Calculated properties

- NbZr2Hf2C3N2 (space group #44): rSCAN near-Fermi-level density of states (DOS, window half-width ≈ 0.4 eV) 0.266 states/eV per atom
- ordered Hf0.8Ti0.2N (space group #139): r2SCAN meta-GGA near-Fermi-level density of states (DOS, window half-width ≈ 0.4 eV) 0.327 states/eV per atom